Computed values

At the PBEsol level, IrNiSi4 (R-3m) shows a volume of 14.2 Å³ per atom.

At the HSE06 level, ordered Zn0.2Hg0.8Se0.4Te0.6 (I-4m2) shows a volume of 31.6 Å³ per atom.

According to r2SCAN, Zn3Si (Cmmm) has a volume of 14.6 Å³ per atom.

According to WC, AlSc2Zr (P4/mmm) has a volume of 21.0 Å³ per atom.